DFT results

rev-vdW-DF2 predicts that trigonal Pt$_{2}$TiS$_{5}$Se [P3m1, trigonal] (+2% biaxial strain in the (0001) plane, other dimensions held) has an energy relative to the unstrained cell of 9.198 meV/atom and a mean in-plane stress, positive in tension of 3.936 GPa.

HSE06 gives trigonal InBiF$_{6}$ [P3, trigonal] (remark: doubtful: it relaxed to a cell whose proportions differ from the given one's by over 8%) a formation energy of -2.55 eV per atom.